Simulation summary

Task: estimate the r2SCAN result for an In atom (bonded to 6 O; 3.03 Å from the defect) at interstitial H (charge +1; as a hydroxyl; nearest metals In at 2.4 Å, In at 2.6 Å, Ga at 2.9 Å, In at 3.0 Å and Ga at 3.1 Å) in InGaZnO₄ in the amorphous state (remark: such values missed their lab check, which had only other elements; a learned potential made the glass).
Answer: quadrupole coupling C_Q of ¹¹⁵In 95 MHz and field-gradient asymmetry η 0.53